Simulation summary

Sr2AuGe in Amm2, on the lattice of Sr2IrGe by r2SCAN -> ρ(300 K) 57.2 micro-ohm cm
rhombohedral LaYSiSe in R3m by PBEsol (remark: doubtful) -> ρ(300 K) 52.3 micro-ohm cm
tetragonal CaCo2SiGe in I4mm by PBEsol -> ρ(300 K) 12.9 micro-ohm cm
Y2RhCdAl4 in Amm2 by r2SCAN -> ρ(300 K) 40.0 micro-ohm cm